Relaxed structures from a DFT study of these cases, among others:
- the reaction Zr(NMe2)3* + F* + HNMe2(g) → Zr(NMe2)4* + HF(g) at the added Zr atom (originally bonded to 6 F) on β-ZrF4(100) with one added ZrF4 unit
- the reaction Zr(NMe2)4* → Zr(NMe2)4(g) at the added Zr atom (originally bonded to 6 F) on β-ZrF4(100) with one added ZrF4 unit
- the reaction Zr* + 4 F* → ZrF4(g) at the added Zr atom (originally bonded to 6 F) on β-ZrF4(100) with one added ZrF4 unit
- the reaction Zr* + 4 F* + 4 HNMe2(g) → Zr(NMe2)4(g) + 4 HF(g) at the added Zr atom (originally bonded to 6 F) on β-ZrF4(100) with one added ZrF4 unit
- the etch reaction ZrF4(s) + 4 HNMe2(g) → Zr(NMe2)4(g) + 4 HF(g) of bulk ZrF4 (C2/c)
- the reaction Zr(NMe2)3* + F* + Ga(NMe2)3(g) → Zr(NMe2)4* + GaF(NMe2)2(g) at the added Zr atom (originally bonded to 6 F) on β-ZrF4(100) with one added ZrF4 unit
- the reaction Zr* + 4 F* + 4 Ga(NMe2)3(g) → Zr(NMe2)4(g) + 4 GaF(NMe2)2(g) at the added Zr atom (originally bonded to 6 F) on β-ZrF4(100) with one added ZrF4 unit
- the added Zr atom (originally bonded to 6 F) carrying 3 NMe2 (the surface has 3 F fewer) on β-ZrF4(100) with one added ZrF4 unit

They can include metastable forms and reference structures, such as a clean host or a free molecule. Learned potentials proposed many of the starting structures, and made any amorphous part.

A slab (C8F128H24N4Zr33), relaxed in r2SCAN+rVV10 with the first 54 atoms held:
197
Lattice="12.5928 0 0 3.1541 12.1914 0 0 0 35" pbc="T T F"
F 8.293 0.229 6.013
F 3.203 1.425 6
F 3.574 6.325 6.014
F 11.076 7.521 6
F 10.513 4.226 6.604
F 6.764 6.041 6.618
F 5.794 10.322 6.604
F 14.638 12.137 6.617
F 1.495 4.386 6.896
F 9.369 10.482 6.896
F 5.878 0.895 7.079
F 13.751 6.991 7.079
F 4.005 3.724 7.285
F 11.879 9.819 7.285
Zr 4.113 1.719 7.613
Zr 2.83 5.574 7.57
Zr 11.987 7.815 7.613
Zr 10.704 11.67 7.57
F 10.845 2.102 8.087
F 6.126 8.197 8.088
F 8.74 5.354 8.188
F 4.021 11.45 8.188
F 11.486 5.972 8.32
F 6.767 12.068 8.32
F 4.787 5.819 8.4
F 12.66 11.915 8.4
Zr 11.532 0.152 8.48
Zr 10.416 4.125 8.471
Zr 6.812 6.248 8.48
Zr 5.697 10.221 8.471
F 7.436 0.999 9.049
F 2.662 2.151 9
F 2.717 7.094 9.049
F 10.536 8.247 9.001
F 0.376 1.393 9.327
F 5.309 2.244 9.284
F 8.855 3.015 9.265
F 12.305 3.808 9.312
F 6.688 4.335 9.289
F 8.249 7.488 9.327
F 13.182 8.34 9.285
F 4.135 9.111 9.265
F 7.586 9.904 9.312
F 14.561 10.431 9.289
F 2.225 4.56 9.396
F 10.1 10.656 9.396
F 10.72 0.757 10.428
Zr 7.088 2.545 10.386
Zr 1.327 2.974 10.4
F 10.132 5.055 10.414
F 6.001 6.853 10.428
Zr 2.369 8.641 10.386
Zr 9.201 9.069 10.4
F 5.413 11.15 10.414
F 1.836 1.186 11.448
F 14.08 7.044 11.428
F 9.707 7.293 11.449
F 6.202 0.968 11.459
F 8.638 1.631 11.478
F 3.096 3.34 11.477
F 5.613 3.489 11.538
F 8.03 4.042 11.468
F 13.391 4.641 11.541
F 3.918 7.741 11.51
F 10.962 9.437 11.505
F 3.309 10.147 11.478
F 8.675 10.747 11.539
F 12.289 2.452 11.562
F 7.56 8.558 11.556
F 13.494 9.568 11.552
Zr 9.384 5.392 12.345
F 7.496 6.184 12.338
Zr 4.666 11.485 12.348
F 12.213 0.091 12.382
Zr 10.601 1.466 12.363
F 10.296 3.486 12.362
Zr 5.895 7.559 12.368
F 5.573 9.582 12.382
F 12.97 11.776 12.747
F 5.089 5.7 12.782
F 11.39 5.686 12.771
F 6.669 11.778 12.788
F 2.69 5.179 13.126
Zr 13.402 5.994 13.145
F 12.475 7.884 13.145
F 10.571 11.283 13.124
F 4.603 1.785 13.182
Zr 4.303 3.809 13.154
Zr 12.171 9.916 13.178
Zr 8.685 12.08 13.175
F 2.204 7.372 13.935
F 1.501 0.647 13.962
F 6.886 1.251 14.002
F 9.284 1.789 13.958
F 2.623 2.826 13.983
F 6.245 3.656 14.028
F 13.072 4.073 14.041
F 8.657 4.338 14.017
F 9.381 6.759 13.971
F 4.625 7.925 14.033
F 8.382 10.143 14.019
F 11.801 1.901 14.06
F 7.109 7.927 14.05
F 10.558 8.957 14.092
F 14.095 9.735 14.06
F 3.955 10.41 14.077
F 4.863 0.171 15.143
Zr 0.973 2.326 15.11
Zr 7.823 2.747 15.128
F 4.142 4.509 15.089
F 12.75 6.305 15.092
Zr 3.097 8.807 15.119
F 12.043 10.751 15.114
Zr 8.836 8.408 15.159
F 12.761 0.698 16.143
F 9.622 3.111 16.115
F 3.501 6.968 16.136
F 8.187 0.954 16.199
F 2.625 1.421 16.217
F 6.025 2.27 16.216
F 1.894 3.857 16.234
F 10.496 7.586 16.243
F 13.976 8.281 16.232
F 8.134 6.81 16.321
F 7.342 9.159 16.315
F 9.711 10.022 16.287
F 7.454 4.276 16.439
F 15.13 10.407 16.375
F 12.172 3.073 16.478
F 4.672 9.176 16.472
Zr 3.36 5.109 17.027
F 5.395 5.498 17.048
Zr 12.381 7.216 17.034
Zr 11.194 11.24 17.043
Zr 4.511 1.157 17.063
F 11.446 5.401 17.209
F 11.996 9.315 17.291
F 6.879 11.448 17.34
F 13.215 11.873 17.255
F 4.037 3.181 17.426
F 14.087 6.01 17.383
F 6.238 0.033 17.485
Zr 15.169 11.857 17.811
Zr 10.703 3.497 17.948
Zr 7.265 5.765 17.954
F 6.136 7.582 18.047
Zr 6.043 9.667 18.031
F 4.516 11.351 17.978
F 9.177 4.916 18.188
F 11.802 1.542 18.46
F 9.35 2.328 18.633
F 4.288 1.161 18.946
F 3.517 5.37 18.896
F 12.404 7.307 18.912
F 11.292 11.214 18.929
F 7.88 9.533 18.982
F 6.596 4.52 19.213
F 8.112 6.909 19.379
F 14.784 10.865 19.383
F 11.613 4.013 19.53
H 4.285 7.461 19.801
N 5.107 9.39 19.78
H 5.898 11.334 20.139
H 9.26 11.304 20.263
C 4.27 8.377 20.39
H 3.234 8.731 20.454
C 5.189 10.611 20.574
H 4.213 11.102 20.655
H 11.514 6.43 20.817
Zr 8.351 8.583 20.926
H 12.302 8.795 20.884
H 5.984 6.185 21.006
H 4.965 0.173 21.094
H 9.822 6.087 21.176
N 10.317 8.142 21.151
C 8.842 11.553 21.243
H 11.146 10.07 21.272
C 10.659 6.75 21.417
H 4.615 8.148 21.403
C 11.412 9.034 21.478
H 5.562 10.386 21.576
N 8.222 10.396 21.864
H 9.664 11.948 21.856
C 6.442 6.188 21.994
H 6.968 5.231 22.118
N 7.341 7.306 22.149
H 10.915 6.6 22.476
H 11.687 8.953 22.541
H 5.631 6.217 22.735
H 6.914 11.578 23.025
C 7.631 10.75 23.136
C 7.978 7.311 23.458
H 8.756 8.084 23.517
H 7.1 9.903 23.572
H 8.457 6.346 23.674
H 8.393 11.085 23.855
H 7.257 7.52 24.26

A slab (C8F128H24N4Zr33), relaxed in r2SCAN+rVV10 with the first 54 atoms held:
197
Lattice="12.5928 0 0 3.1541 12.1914 0 0 0 35" pbc="T T F"
F 8.293 0.229 6.013
F 3.203 1.425 6
F 3.574 6.325 6.014
F 11.076 7.521 6
F 10.513 4.226 6.604
F 6.764 6.041 6.618
F 5.794 10.322 6.604
F 14.638 12.137 6.617
F 1.495 4.386 6.896
F 9.369 10.482 6.896
F 5.878 0.895 7.079
F 13.751 6.991 7.079
F 4.005 3.724 7.285
F 11.879 9.819 7.285
Zr 4.113 1.719 7.613
Zr 2.83 5.574 7.57
Zr 11.987 7.815 7.613
Zr 10.704 11.67 7.57
F 10.845 2.102 8.087
F 6.126 8.197 8.088
F 8.74 5.354 8.188
F 4.021 11.45 8.188
F 11.486 5.972 8.32
F 6.767 12.068 8.32
F 4.787 5.819 8.4
F 12.66 11.915 8.4
Zr 11.532 0.152 8.48
Zr 10.416 4.125 8.471
Zr 6.812 6.248 8.48
Zr 5.697 10.221 8.471
F 7.436 0.999 9.049
F 2.662 2.151 9
F 2.717 7.094 9.049
F 10.536 8.247 9.001
F 0.376 1.393 9.327
F 5.309 2.244 9.284
F 8.855 3.015 9.265
F 12.305 3.808 9.312
F 6.688 4.335 9.289
F 8.249 7.488 9.327
F 13.182 8.34 9.285
F 4.135 9.111 9.265
F 7.586 9.904 9.312
F 14.561 10.431 9.289
F 2.225 4.56 9.396
F 10.1 10.656 9.396
F 10.72 0.757 10.428
Zr 7.088 2.545 10.386
Zr 1.327 2.974 10.4
F 10.132 5.055 10.414
F 6.001 6.853 10.428
Zr 2.369 8.641 10.386
Zr 9.201 9.069 10.4
F 5.413 11.15 10.414
F 1.852 1.186 11.446
F 14.073 7.039 11.422
F 6.208 0.965 11.458
F 8.638 1.632 11.482
F 3.084 3.365 11.491
F 5.601 3.497 11.519
F 8.026 4.046 11.462
F 13.393 4.645 11.54
F 9.703 7.296 11.452
F 3.917 7.74 11.505
F 7.552 8.559 11.547
F 10.967 9.433 11.5
F 3.31 10.146 11.479
F 12.309 2.442 11.58
F 13.499 9.558 11.566
F 8.677 10.737 11.552
F 10.309 3.475 12.331
Zr 9.383 5.388 12.339
Zr 4.671 11.489 12.343
F 12.219 0.089 12.38
Zr 10.6 1.461 12.37
F 7.49 6.185 12.35
Zr 5.895 7.562 12.364
F 5.569 9.586 12.384
F 5.078 5.706 12.778
F 11.387 5.682 12.776
F 6.671 11.773 12.796
F 12.97 11.77 12.751
Zr 13.399 5.99 13.141
F 10.576 11.286 13.112
F 4.6 1.788 13.15
Zr 4.318 3.813 13.16
F 2.687 5.182 13.192
F 12.466 7.882 13.156
Zr 12.155 9.913 13.179
Zr 8.689 12.086 13.181
F 2.195 7.411 13.885
F 1.51 0.65 13.968
F 6.885 1.244 14.019
F 9.293 1.788 13.966
F 2.64 2.836 13.988
F 6.265 3.639 13.973
F 13.056 4.048 14.022
F 8.703 4.316 13.987
F 9.37 6.752 13.971
F 4.616 7.931 14.02
F 7.107 7.962 14.039
F 11.804 1.859 14.089
F 10.539 8.951 14.092
F 14.081 9.77 14.077
F 8.394 10.175 14.07
F 3.944 10.42 14.083
F 4.845 0.238 15.134
Zr 0.987 2.332 15.101
Zr 7.827 2.771 15.144
F 4.218 4.493 15.127
F 12.78 6.286 15.089
Zr 3.073 8.81 15.087
F 12.012 10.738 15.126
Zr 8.827 8.372 15.181
F 3.484 6.969 16.096
F 0.258 0.663 16.21
F 8.161 0.941 16.219
F 2.636 1.517 16.21
F 6.036 2.313 16.231
F 9.617 3.086 16.154
F 1.906 3.914 16.201
F 10.505 7.537 16.222
F 13.949 8.291 16.203
F 7.46 4.397 16.254
F 8.052 6.84 16.308
F 7.309 9.198 16.316
F 9.699 9.964 16.329
F 4.691 9.145 16.42
F 15.162 10.373 16.438
F 12.194 3.04 16.476
Zr 4.514 1.201 17.047
Zr 3.379 5.13 17.033
Zr 12.378 7.202 17.04
Zr 11.157 11.227 17.043
F 6.686 11.534 17.12
F 11.5 5.363 17.206
F 5.382 5.635 17.224
F 13.215 11.869 17.23
F 11.983 9.307 17.324
F 14.107 6.047 17.377
F 9.33 12.186 17.446
F 4.046 3.203 17.48
Zr 15.125 11.871 17.828
Zr 6.039 9.765 17.905
Zr 10.744 3.464 17.964
Zr 7.335 5.71 18.072
F 9.236 4.855 18.167
F 4.448 11.183 18.159
F 6.234 7.703 18.268
F 11.901 1.558 18.487
F 9.445 2.243 18.659
F 6.814 3.942 18.657
F 8.616 7.217 18.82
F 4.238 1.053 18.92
F 3.404 5.351 18.92
F 12.4 7.268 18.921
H 3.755 8.897 18.932
F 7.781 9.86 18.86
F 11.296 11.272 18.923
F 14.722 11.016 19.475
F 11.568 4.03 19.577
C 4.25 8.749 19.912
H 4.355 7.671 20.027
N 5.547 9.45 20
N 7.071 5.981 20.305
H 4.958 5.847 20.439
H 11.236 8.985 20.433
Zr 7.455 8.181 20.511
H 6.284 11.379 20.476
H 9.168 5.727 20.618
H 10.59 7.356 20.617
H 3.542 9.124 20.65
H 4.527 11.223 20.611
H 5.807 4.33 20.682
H 8.207 4.255 20.811
C 5.475 10.705 20.775
C 5.85 5.405 20.88
H 9.796 10.915 20.851
C 8.218 5.337 20.985
C 10.579 8.356 21.045
N 9.24 8.891 21.086
C 9.2 10.275 21.511
H 8.172 10.654 21.511
H 5.582 10.502 21.844
H 5.828 5.565 21.961
H 8.158 5.513 22.065
H 4.766 7.819 22.129
H 11.016 8.303 22.054
N 6.825 8.152 22.496
H 9.573 10.389 22.539
C 5.457 7.992 22.952
H 8.73 8.313 23.375
H 5.109 8.88 23.503
H 5.356 7.142 23.642
C 7.685 8.229 23.666
H 7.574 7.336 24.299
H 7.427 9.094 24.296

A slab (C8F128H24N4Zr33), relaxed in r2SCAN+rVV10 with the first 54 atoms held:
197
Lattice="12.5928 0 0 3.1541 12.1914 0 0 0 35" pbc="T T F"
F 8.293 0.229 6.013
F 3.203 1.425 6
F 3.574 6.325 6.014
F 11.076 7.521 6
F 10.513 4.226 6.604
F 6.764 6.041 6.618
F 5.794 10.322 6.604
F 14.638 12.137 6.617
F 1.495 4.386 6.896
F 9.369 10.482 6.896
F 5.878 0.895 7.079
F 13.751 6.991 7.079
F 4.005 3.724 7.285
F 11.879 9.819 7.285
Zr 4.113 1.719 7.613
Zr 2.83 5.574 7.57
Zr 11.987 7.815 7.613
Zr 10.704 11.67 7.57
F 10.845 2.102 8.087
F 6.126 8.197 8.088
F 8.74 5.354 8.188
F 4.021 11.45 8.188
F 11.486 5.972 8.32
F 6.767 12.068 8.32
F 4.787 5.819 8.4
F 12.66 11.915 8.4
Zr 11.532 0.152 8.48
Zr 10.416 4.125 8.471
Zr 6.812 6.248 8.48
Zr 5.697 10.221 8.471
F 7.436 0.999 9.049
F 2.662 2.151 9
F 2.717 7.094 9.049
F 10.536 8.247 9.001
F 0.376 1.393 9.327
F 5.309 2.244 9.284
F 8.855 3.015 9.265
F 12.305 3.808 9.312
F 6.688 4.335 9.289
F 8.249 7.488 9.327
F 13.182 8.34 9.285
F 4.135 9.111 9.265
F 7.586 9.904 9.312
F 14.561 10.431 9.289
F 2.225 4.56 9.396
F 10.1 10.656 9.396
F 10.72 0.757 10.428
Zr 7.088 2.545 10.386
Zr 1.327 2.974 10.4
F 10.132 5.055 10.414
F 6.001 6.853 10.428
Zr 2.369 8.641 10.386
Zr 9.201 9.069 10.4
F 5.413 11.15 10.414
F 1.833 1.189 11.448
F 14.07 7.055 11.44
F 9.707 7.293 11.442
F 6.21 0.961 11.451
F 8.642 1.639 11.481
F 3.095 3.336 11.485
F 5.623 3.487 11.55
F 8.031 4.049 11.467
F 13.388 4.644 11.533
F 3.919 7.74 11.503
F 10.976 9.438 11.485
F 3.309 10.147 11.474
F 12.283 2.457 11.563
F 7.557 8.559 11.556
F 13.495 9.569 11.555
F 8.684 10.737 11.551
Zr 9.383 5.394 12.343
Zr 4.666 11.487 12.345
F 12.218 0.096 12.372
Zr 10.604 1.468 12.368
F 10.296 3.493 12.384
F 7.492 6.191 12.354
Zr 5.894 7.561 12.369
F 5.57 9.584 12.391
F 5.088 5.696 12.766
F 11.393 5.691 12.766
F 6.674 11.783 12.773
F 12.977 11.78 12.757
F 2.685 5.17 13.113
F 10.58 11.3 13.116
F 4.608 1.789 13.157
Zr 4.302 3.814 13.161
Zr 13.398 5.981 13.155
F 12.485 7.887 13.193
Zr 12.168 9.915 13.162
Zr 8.688 12.088 13.172
F 9.39 6.761 13.947
F 2.209 7.357 13.934
F 1.514 0.647 13.964
F 6.885 1.265 14.009
F 9.28 1.802 13.961
F 2.655 2.822 14.024
F 13.082 4.033 14.019
F 8.634 4.35 14.028
F 4.604 7.904 14.014
F 10.519 8.969 14.02
F 11.804 1.871 14.074
F 6.226 3.664 14.07
F 7.105 7.964 14.061
F 14.108 9.756 14.056
F 8.37 10.181 14.054
F 3.929 10.421 14.062
F 4.844 0.212 15.131
Zr 0.984 2.312 15.123
Zr 7.826 2.761 15.141
F 4.126 4.568 15.083
F 12.789 6.245 15.107
Zr 8.855 8.405 15.15
Zr 3.075 8.806 15.096
F 12.045 10.708 15.104
F 9.629 3.128 16.111
F 0.197 0.659 16.165
F 8.208 0.953 16.19
F 2.615 1.437 16.244
F 6.049 2.25 16.245
F 1.894 3.89 16.245
F 3.493 7.044 16.211
F 10.573 7.597 16.164
F 13.905 8.29 16.168
F 8.197 6.819 16.263
F 4.806 9.232 16.261
F 9.762 9.994 16.283
F 7.418 9.18 16.4
F 12.184 3.049 16.471
F 7.449 4.246 16.53
F 15.225 10.292 16.516
Zr 3.377 5.126 17.04
Zr 11.236 11.242 17.025
Zr 4.515 1.141 17.055
F 5.387 5.505 17.055
Zr 12.379 7.201 17.062
F 13.3 11.858 17.115
F 11.447 5.371 17.165
F 6.817 11.446 17.247
F 4.056 3.167 17.414
F 12.008 9.328 17.378
F 14.096 6.061 17.452
F 9.394 12.175 17.454
Zr 10.728 3.483 17.944
Zr 5.968 9.66 17.911
Zr 15.18 11.85 17.862
Zr 7.301 5.788 18.003
F 6.224 7.598 18.003
F 4.541 11.35 18.095
F 9.203 4.869 18.226
F 11.839 1.553 18.465
F 9.384 2.28 18.611
F 4.335 1.095 18.946
F 3.498 5.263 18.921
F 12.162 7.251 18.935
F 11.469 11.437 18.882
H 7.055 2.926 18.95
F 8.387 7.167 19.155
F 7.502 9.689 19.202
F 4.706 9.157 19.251
F 11.631 4.012 19.524
F 14.705 10.994 19.474
N 6.595 4.872 19.621
C 6.613 3.432 19.813
H 5.598 3.05 19.964
H 5.929 6.652 20.541
H 9.227 5.217 20.616
H 7.221 3.163 20.686
C 6.009 5.579 20.745
H 10.23 11.988 20.712
H 4.997 5.213 20.945
Zr 8.453 8.506 20.899
H 11.939 10.238 20.872
H 8.53 11.571 20.915
N 9.865 9.953 21.136
H 6.467 10.899 21.087
C 9.537 11.36 21.283
H 11.47 8.614 21.383
C 11.244 9.675 21.504
H 6.622 5.444 21.645
C 9.537 5.507 21.618
H 5 10.087 21.648
H 10.619 5.337 21.699
N 9.194 6.884 21.869
C 6.059 10.265 21.876
N 6.788 9.012 21.986
H 9.045 4.836 22.339
H 9.586 11.675 22.336
H 11.442 9.955 22.55
H 5.166 7.929 22.799
H 6.11 10.835 22.814
C 6.207 8.191 23.033
H 6.768 7.265 23.159
C 9.55 7.308 23.214
H 10.627 7.205 23.401
H 9.294 8.366 23.376
H 9.012 6.729 23.977
H 6.2 8.721 23.997

A slab (C8F128H24N4Zr33), relaxed in r2SCAN+rVV10 with the first 54 atoms held:
197
Lattice="12.5928 0 0 3.1541 12.1914 0 0 0 35" pbc="T T F"
F 8.293 0.229 6.013
F 3.203 1.425 6
F 3.574 6.325 6.014
F 11.076 7.521 6
F 10.513 4.226 6.604
F 6.764 6.041 6.618
F 5.794 10.322 6.604
F 14.638 12.137 6.617
F 1.495 4.386 6.896
F 9.369 10.482 6.896
F 5.878 0.895 7.079
F 13.751 6.991 7.079
F 4.005 3.724 7.285
F 11.879 9.819 7.285
Zr 4.113 1.719 7.613
Zr 2.83 5.574 7.57
Zr 11.987 7.815 7.613
Zr 10.704 11.67 7.57
F 10.845 2.102 8.087
F 6.126 8.197 8.088
F 8.74 5.354 8.188
F 4.021 11.45 8.188
F 11.486 5.972 8.32
F 6.767 12.068 8.32
F 4.787 5.819 8.4
F 12.66 11.915 8.4
Zr 11.532 0.152 8.48
Zr 10.416 4.125 8.471
Zr 6.812 6.248 8.48
Zr 5.697 10.221 8.471
F 7.436 0.999 9.049
F 2.662 2.151 9
F 2.717 7.094 9.049
F 10.536 8.247 9.001
F 0.376 1.393 9.327
F 5.309 2.244 9.284
F 8.855 3.015 9.265
F 12.305 3.808 9.312
F 6.688 4.335 9.289
F 8.249 7.488 9.327
F 13.182 8.34 9.285
F 4.135 9.111 9.265
F 7.586 9.904 9.312
F 14.561 10.431 9.289
F 2.225 4.56 9.396
F 10.1 10.656 9.396
F 10.72 0.757 10.428
Zr 7.088 2.545 10.386
Zr 1.327 2.974 10.4
F 10.132 5.055 10.414
F 6.001 6.853 10.428
Zr 2.369 8.641 10.386
Zr 9.201 9.069 10.4
F 5.413 11.15 10.414
F 1.83 1.185 11.448
F 14.091 7.048 11.441
F 9.706 7.291 11.443
F 6.201 0.965 11.452
F 8.637 1.634 11.48
F 3.093 3.334 11.489
F 5.616 3.484 11.549
F 8.028 4.046 11.47
F 13.389 4.644 11.537
F 3.922 7.745 11.509
F 10.962 9.434 11.505
F 13.494 9.572 11.547
F 3.308 10.148 11.475
F 8.677 10.745 11.539
F 12.282 2.457 11.556
F 7.559 8.559 11.556
Zr 9.383 5.396 12.345
F 7.493 6.189 12.35
Zr 4.665 11.482 12.347
F 12.214 0.093 12.381
Zr 10.6 1.468 12.363
F 10.29 3.491 12.371
Zr 5.895 7.56 12.368
F 5.572 9.582 12.39
F 12.974 11.779 12.749
F 5.087 5.697 12.77
F 11.389 5.684 12.769
F 6.673 11.78 12.78
F 2.69 5.168 13.12
F 12.485 7.881 13.143
F 10.572 11.285 13.122
F 4.608 1.789 13.182
Zr 4.304 3.814 13.166
Zr 13.398 5.985 13.152
Zr 12.176 9.914 13.171
Zr 8.688 12.085 13.17
F 1.512 0.645 13.956
F 6.892 1.267 13.989
F 9.284 1.804 13.962
F 11.806 1.904 14.048
F 2.648 2.827 14.018
F 6.24 3.676 14.047
F 13.087 4.063 14.037
F 8.647 4.357 14.031
F 9.387 6.776 13.956
F 2.202 7.329 13.976
F 4.613 7.899 14.029
F 8.383 10.143 14.016
F 7.098 7.95 14.057
F 10.573 8.957 14.096
F 14.102 9.714 14.061
F 3.941 10.402 14.072
F 4.87 0.167 15.136
Zr 0.979 2.311 15.111
Zr 7.816 2.761 15.132
F 4.15 4.552 15.105
F 12.713 6.293 15.092
Zr 3.099 8.788 15.124
F 12.059 10.764 15.09
Zr 8.838 8.419 15.157
F 12.733 0.68 16.105
F 9.614 3.134 16.115
F 8.188 0.977 16.188
F 2.607 1.405 16.23
F 6.02 2.256 16.204
F 1.885 3.86 16.242
F 8.116 6.776 16.249
F 3.528 6.978 16.217
F 13.964 8.26 16.223
F 10.474 7.591 16.26
F 9.736 10.037 16.264
F 4.729 9.19 16.393
F 7.401 9.151 16.382
F 15.163 10.349 16.418
F 12.167 3.067 16.451
F 7.427 4.255 16.515
Zr 12.363 7.213 17.04
Zr 11.222 11.257 17.012
Zr 4.513 1.133 17.066
Zr 3.343 5.088 17.057
F 13.255 11.904 17.13
F 5.385 5.434 17.226
F 11.407 5.399 17.207
F 12.005 9.323 17.273
F 6.873 11.446 17.327
F 4.029 3.147 17.404
F 14.062 6.021 17.4
F 6.261 0.02 17.477
Zr 15.167 11.855 17.801
Zr 10.723 3.47 17.938
Zr 7.325 5.815 17.96
F 6.19 7.584 18.038
Zr 5.99 9.673 18.027
F 4.526 11.431 17.976
F 9.164 4.847 18.237
F 11.828 1.54 18.438
F 9.389 2.286 18.641
F 3.381 5.2 18.941
F 12.284 7.326 18.92
F 11.432 11.299 18.882
F 4.357 1.138 18.956
F 8.44 7.141 19.079
F 7.674 9.641 19.175
H 4.001 7.413 19.308
F 11.756 3.957 19.45
F 14.69 10.896 19.366
F 6.705 5.04 19.574
N 4.827 9.308 19.603
H 10.416 6.042 20.009
C 3.956 8.234 20.021
H 2.918 8.58 20.095
H 5.657 11.161 20.207
H 9.878 11.981 20.486
C 4.953 10.392 20.564
H 3.996 10.888 20.75
H 8.266 11.359 20.845
Zr 8.606 8.473 20.884
H 4.249 7.838 20.998
C 10.475 5.947 21.089
H 11.862 10.605 21.155
C 9.305 11.368 21.189
N 9.84 10.019 21.293
H 10.111 4.947 21.367
H 11.537 5.996 21.361
H 5.367 10.013 21.503
H 6.544 6.748 21.733
N 9.707 6.985 21.738
H 11.58 8.996 21.847
C 11.2 10.016 21.8
H 9.325 11.871 22.166
N 7.217 8.654 22.366
C 6.467 7.431 22.59
H 5.399 7.633 22.746
H 11.242 10.453 22.809
C 9.83 6.89 23.182
H 7.689 10.469 23.296
H 6.832 6.889 23.474
H 10.883 6.964 23.489
C 7.109 9.565 23.481
H 9.45 5.929 23.558
H 9.282 7.692 23.677
H 6.065 9.859 23.665
H 7.477 9.107 24.412
